First-principles data

Calculations on CuInS2 (space group Pnma) with r²SCAN shifted to the HSE06 gap yield a na(589 nm) of 3.41, a refractive index nb at 589 nm of 3.48 and a c-axis refractive index at 589 nm of 4.03. As measured, CuInS2 (I-42d) has a refractive index of 2.7907 (at 900 nm, in the basal plane) and a refractive index of 2.5918 (at 2000 nm, along c).

Calculations on Ba2O6ScW (space group R-3m) with r²SCAN+U shifted to the HSE06 gap yield a refractive index perpendicular to the c axis at 589 nm of 2.07 and a c-axis refractive index at 589 nm of 2.08.